Sn<sub>5</sub>C<sub>3</sub>Ge<sub>2</sub> (space group P3m1) was studied in SCAN, where its N(E) within ~0.2 eV of E<sub>F</sub> equals 0.171 states/eV per atom.